At the PET-OMat-S (machine-learned potential) level, Co3NiCu2In2 (space group Fmmm) shows a G_VRH of 53.91 GPa, a VRH-averaged elastic modulus E of 142.3 GPa, a frequency of the highest optical mode at Γ in the computed cell of 256.5 1/cm, a Poisson's ratio (Voigt–Reuss–Hill average) of 0.320, a longitudinal sound velocity v_l (polycrystalline) of 4.714 km/s and a transverse sound velocity v_t of the polycrystalline aggregate of 2.425 km/s.
At the rVV10 level, trigonal V₂S₃Te (space group P3m1, trigonal) (remark: without LO-TO splitting) shows a top zone-centre optical mode of 353 1/cm.
At the PBEsol level, Sr2MgBN3 (space group P4/mmm) shows a formation enthalpy of -0.9 eV per atom.
According to PBEsol, Ti2Ge (space group I4/mcm) (on the lattice of Hf2Ge) has a lowest ω_opt(Γ) (< 0 if imaginary) of 86.86 1/cm.
At the PBEsol level, hexagonal GaTi₄Ge (space group P6̄m2, hexagonal) (cell parameters taken from Ti₄GaSn) shows a computed energy gap of 0.0 eV.
At the MS2 level, tetragonal CuIrNb₂ (space group P4/mmm, tetragonal) (cell parameters taken from Nb₂IrPd) shows a density of electronic states g(E) within roughly 0.2 eV on either side of the Fermi level of 0.893 states/eV per atom and a mean carrier speed at the Fermi energy of 4.445 10⁵ m/s.
At the HISS level, Ir2Rh2Cu (space group Cm) (at 20 GPa) shows a computed energy gap of 0.0 eV.
At the optB88-vdW level, tetragonal CuRuTi (space group I4mm, tetragonal) shows an average volume per atom of 14 Å3/atom.
At the HSE06 level, orthorhombic Ge₂Pb₅C (space group Pmm2, orthorhombic) (remark: doubtful: it relaxed to a cell whose proportions differ from the given one's by over 8%) shows a computed energy gap of 0.0 eV.
At the r²SCAN level, B1 InAs (biaxial ε_∥ = -1%, (001) plane) shows a lowest ω_opt(Γ) (< 0 if imaginary) of 103.7 1/cm.
According to LDA, MnPd2PtO6 (space group Cmmm) (remark: doubtful: it includes the strain energy of another functional's geometry) has a formation enthalpy of -1.0 eV per atom.
At the PET-OMAD-S (machine-learned potential) level, trigonal In₃Al₃P₄As₂ (space group P3m1, trigonal) shows an elastic modulus C44 of 28.27 GPa, a Poisson's ratio (Voigt–Reuss–Hill average) of 0.295, a Vickers hardness H_V from an empirical formula of 4.891 GPa, a longitudinal sound velocity v_l (polycrystalline) of 5.225 km/s, a transverse sound velocity v_t of the polycrystalline aggregate of 2.816 km/s and a Debye temperature (elastic) of 325.9 K.
At the r²SCAN+D3(BJ) level, Cs2SeI4 (space group I4/mmm) (-1.2% biaxial strain in the (001) plane) shows a static dielectric constant κ of 7.
At the PBEsol level, triclinic GaAgMgSe₂S (space group P1, triclinic) shows a formation enthalpy of -0.7 eV per atom.
At the rVV10 level, trigonal AsP (space group P3̄m1, trigonal) shows a density of electronic states g(E) within roughly 0.2 eV on either side of the Fermi level of 0.148 states/eV per atom.
According to r²SCAN+SOC, rhombohedral B₄N₂PAs (space group R3m, rhombohedral) (remark: doubtful: it includes the strain energy of another functional's geometry) has a formation enthalpy of -0.2 eV per atom.
According to PBE0-1/3, Mg3CdS4 (space group P-4m2) has a lowest ω_opt(Γ) (< 0 if imaginary) of 65.51 1/cm.
According to PET-OMat-S (machine-learned potential), Mg2HgZnTe2Se2 (space group Pmm2) has a G_VRH of 15.57 GPa, a VRH-averaged elastic modulus E of 41.32 GPa, a frequency of the highest optical mode at Γ in the computed cell of 262.3 1/cm, a mixing energy relative to Mg₂HgZnTe₄ and Mg₂HgZnSe₄ in the Pmm2 structure of 15.12 meV atom⁻¹, a Poisson's ratio (Voigt–Reuss–Hill average) of 0.327 and a longitudinal sound velocity v_l (polycrystalline) of 3.479 km/s.
According to PET-OMat-S (machine-learned potential), tetragonal Pb₂HfSiO₈ (space group I4̄m2, tetragonal) has an elastic modulus C44 of 11.76 GPa, a Poisson's ratio (Voigt–Reuss–Hill average) of 0.398, a longitudinal sound velocity v_l (polycrystalline) of 4.741 km/s, a transverse sound velocity v_t of the polycrystalline aggregate of 1.953 km/s and a Debye temperature (elastic) of 277.4 K.
At the PBEsol+D3 level, tetragonal Al₃P₂Sb (space group I4̄m2, tetragonal) ((001)-plane biaxial strain: +2%, cell clamped out of plane) shows a computed smallest valence-to-conduction band gap at the same k-point of 1.103 eV.
At the HSE06 level, hexagonal Cd₄PdSr (space group P6̄m2, hexagonal) (cell parameters taken from SrPdAg₄) shows a computed energy gap of 0.0 eV.
At the r²SCAN level, monoclinic KSeO₂F (space group P2₁/m, monoclinic) (uniaxial ε_[100] = +1.6%, ε_⊥ = 0) (remark: without LO-TO splitting) shows a top zone-centre optical mode of 907 1/cm.
At the PBEsol level, rhombohedral SnTiMg₂O₆ (space group R3, rhombohedral) shows an elastic modulus C33 of 240.7 GPa, an elastic modulus C44 of 72.15 GPa, a frequency of the highest optical mode at Γ in the computed cell of 669.3 1/cm, a Poisson's ratio (Voigt–Reuss–Hill average) of 0.285, a longitudinal sound velocity v_l (polycrystalline) of 7.421 km/s and a transverse sound velocity v_t of the polycrystalline aggregate of 4.068 km/s.
According to r²SCAN, hexagonal V₃WC₄ (space group P6̄m2, hexagonal) has a mass per unit volume of 8.367 g/cc, a mean nearest-neighbour distance of 2.123 Å, a lattice constant a of 5.706 Å, a c-axis lattice parameter of 2.708 Å and an average V-site bond length (6 nearest neighbors) of 2.125 Å.
At the AM05+U level, tetragonal Zn₂CdMg₂Te₅ (space group I4̄m2, tetragonal) shows a directionally averaged hole effective mass (harmonic mean) of 0.310 m_0.
According to PBEsol, orthorhombic ZnHgBeS₃ (space group Imm2, orthorhombic) (biaxial ε_∥ = -0.75%, (100) plane) (remark: doubtful) has a static dielectric constant κ of 13.
At the HSE06 level, monoclinic RhTa (space group P2/m, monoclinic) (remark: doubtful: it includes the strain energy of another functional's geometry) shows a formation enthalpy of -0.6 eV per atom.
At the N12 level, trigonal Ge₇Si₉ (space group P3m1, trigonal) shows a computed energy gap of 0.3 eV.
According to PBEsol, rhombohedral In₇P₄As₃ (space group R3m, rhombohedral) has a lowest ω_opt(Γ) (< 0 if imaginary) of 26.70 1/cm.
According to mBEEF, tetragonal AgMoZr₂ (space group P4/mmm, tetragonal) has a computed energy gap of 0.0 eV.
According to HSE06, Mg3NbSbO8 (space group R3m) has a mixing energy relative to Mg₃Sb₂O₈ and Mg₃Nb₂O₈ in the R3̄m structure of -0.977 meV atom⁻¹.
At the PBEsol level, cubic InAuScLi (space group F4̄3m, cubic) (remark: doubtful: the gap is so narrow that the bands may be inverted) shows a directionally averaged hole effective mass (harmonic mean) of 0.379 m_0.